Calculated properties

r2SCAN+rVV10 run on free-standing ZrO2 slab (parent phase: antipolar orthorhombic Pbca, orientation: (001), cation layers: 6), 10.1 × 5.3 × 5.1 Å cell setting, +3% equibiaxial strain, adsorbate-free (remark: not checked against measurements; it may have no barrier to the lower form; only metastable) finished: surface stress σ_s parallel to the 5.42 Å side of the cell (+ tensile, − compressive) = -3.21 N/m, in-plane surface stress normal to the 5.42 Å lattice vector (positive = tensile) = -4.96 N/m, magnitude of the shear component of the surface stress along the 5.42 Å axis = 0.53 N/m
HSE06 ΔSCF on r2SCAN+rVV10 geometries run on hydroxylated α-Al2O3(0001) (15.3 bridging OH/nm²), Ga atom (in C2H6Ga; bonded to 2 C, and to 2 O of the surface) of the adsorbed product of the step O-H* + GaMe3 → O-GaMe2* + CH4, coverage 0.73 × 10¹⁴ cm⁻² (remark: not checked against measurements; the product may have lower forms) finished: Ga 2p3/2 core-level shift with respect to Ga bound to 3 C in gaseous Ga(CH3)3 = -2.18 eV
HISS run on interstitial O near the interface of amorphous HfO2 on amorphous InGaZn4O7, 1.0 Å into the amorphous InGaZn4O7 from interface 2, bonded to 2 O at charge +2, bonded to 2 Hf + 1 Zn at charge -2, Fermi level at the VBM of amorphous InGaZn4O7, against O2 molecules (remark: one site in one model; not checked against measurements) finished: formation energy, charge state +2 = -2.21 eV, formation energy, charge state +1 = -0.32 eV
CCSD(T)//ωB97X-D3(BJ) run on SiH(OCH3)3 + H2 → SiH2(OCH3)2 + CH3OH (gas-phase protonolysis) finished: reaction enthalpy ΔH_r (298 K) = 112.5 kJ mol⁻¹